| Compound | Space group | Case | Functional | Remark | Result |
|---|---|---|---|---|---|
| Ga3AlAs4 | P-4m2 | neutral Ga vacancy (site 1 of 2), under +1% of biaxial strain in the (001) plane, 32-atom cell | PBEsol | - | average outward breathing displacement of the defect's nearest neighbours -0.212 Å; largest displacement of a host atom 0.230 Å |
| Al2GaO6Sc | R3 | - | GW (G0W0@PBE) | - | calculated band gap E_g 6.97 eV |
| Mg2SnSiN4 | I-4 | neutral N vacancy, 32-atom cell | PBEsol | - | largest displacement of a host atom 0.196 Å |
| Cd2S3Zn | Cmc2_1 | - | PBE0 | - | calculated band gap E_g 3.15 eV |
| tetragonal scheelite BiO4V (001) | I4_1/a | 11.6-Å-thick slab | PET-OMat-S (machine-learned potential) | - | surface formation energy 0.32 J/m2 |
| AlGa4Sb5 | Cm | neutral V_Sb defect (site 3 of 5), vs. pure elements, 30 atoms/cell | PET-OMat-S (machine-learned potential) | - | formation energy 2.55 eV |
| AlN5Sc4 (100) | C2/m | 9.0-Å-thick slab | r²SCAN | doubtful: it includes the strain energy of another functional's geometry | surface formation energy 3.79 J/m2 |
| InN3ScY (11-20) | P3m1 | 8.4-Å-thick slab | PBE | - | calculated smallest direct gap 0.766 eV |
| Ge2SiSn | P3m1 | - | LDA | doubtful: it includes the strain energy of another functional's geometry | ΔH_f 0.12 eV/atom |
| S5Se3W4 | P1 | neutral S_Se defect (site 3 of 3), vs. pure elements, 24 atoms/cell | SevenNet-0+D3(BJ) (machine-learned potential) | - | formation energy -0.56 eV |
| alpha-Ta5Si3 | I4/mcm | Nb substituting for Ta (4-fold site), 10% Nb | LDA | - | electronic DOS in a window of about ±0.4 eV centered on the Fermi energy 0.372 states/eV per atom |
| CdSnTe3 | R3m | - | MACE-MPA-0 (machine-learned potential) | - | mean atomic volume 30.9 Å³ per atom |
| As3Ga2In2Sb | P3m1 | neutral As_Ga defect (next to 4 As), calculated in a cell of 32 atoms | HSE06 | doubtful: the step to a band edge, which was taken from another method's bands, may not hold here | calculated electronic gap between occupied and empty levels 0.000 eV |
| CNTi4 (100) | Cmmm | 7.1-Å-thick slab | PBEsol | - | electronic DOS in a window of about ±0.2 eV centered on the Fermi energy 1.012 states/eV per atom |
| Ge7Ni16Ti6 | Fm-3m | neutral Ni_i defect, calculated in a cell of 29 atoms | PBEsol | - | largest displacement of a host atom 0.494 Å |
| TaV4 (110) | C2/m | 4.1-Å-thick slab | PBE | - | electronic DOS in a window of about ±0.2 eV centered on the Fermi energy 1.997 states/eV per atom |
| GeIrNi (001) | P4/nmm | 18.3-Å-thick slab | PBEsol | - | electronic DOS in a window of about ±0.2 eV centered on the Fermi energy 0.855 states/eV per atom |
| α-Co | P6_3/mmc | Pd_Co defect, 1 out of 36 | PBEsol | - | ΔE_sub 0.41 eV |
| Ca2F6Sr | - | slab model of the (110) surface, around 10 Å thick, {111} surface in the parent cubic setting | PBE0@PBE | - | E_vac − E_VBM 10.08 eV |
| NbWCN | P3m1 | - | LDA | - | electronic DOS in a window of about ±0.2 eV centered on the Fermi energy 0.155 states/eV per atom; ⟨v_F⟩ 3.372 10⁵ m/s |
| AlGaNP (11-20) | P3m1 | 3.5-Å-thick slab | PBEsol | - | E_vac − E_VBM 5.58 eV |
| InGa3Te2SeS | - | sheet | PET-OMAD-S (machine-learned potential) | - | ΔH_f -0.40 eV/atom |
| zeta′-Ag2Ga (10-10) | - | 6.8-Å-thick slab | PBE | - | calculated band gap E_g 0.00 eV |
| SiVZr | P4/nmm | neutral v_V defect, calculated in a cell of 24 atoms | LDA | - | electronic DOS in a window of about ±0.4 eV centered on the Fermi energy 0.701 states/eV per atom |
| As2BGa2Sb (11-20) | P3m1 | 3.9-Å-thick slab | HSEsol | - | calculated smallest direct gap 2.122 eV |
| wurtzite SZn (11-20) | - | 7.6-Å-thick slab | PBEsol | - | avg. NN distance r_NN 2.263 Å; extent of the slab's atomic coordinates along the surface normal 5.958 Å; separation of the closest pair of atoms 2.237 Å |
| CHfNZr | R3m | neutral V_Hf defect, calculated in a cell of 28 atoms | PBEsol | - | average outward breathing displacement of the defect's nearest neighbours 0.130 Å; largest displacement of a host atom 0.150 Å |
| V2Al5 | P4/mbm | - | PET-MAD-S 1.6 (machine-learned potential) | - | elastic stiffness c44 48.87 GPa |
| thortveitite-type In2O7Si2 | - | - | PBE+D3(BJ) | - | ΔH_f -2.25 eV/atom |
| BiSbSeTe2 | Pm | nanosheet, 1-layer | PET-MAD-S 1.6+D3(BJ) (machine-learned potential) | - | ΔH_f -0.21 eV/atom |
| HfO8TiZr2 | Cmm2 | neutral V_O defect (site 2 of 4), calculated in a cell of 24 atoms | r²SCAN | - | calculated widest band gap in the vicinity of the Fermi level 2.436 eV; calculated electronic gap between occupied and empty levels 0.539 eV |
| beta-Ge3N4 | P6_3/m | - | PET-MAD-S 1.6 (machine-learned potential) | - | mean atomic volume 12.3 Å³ per atom |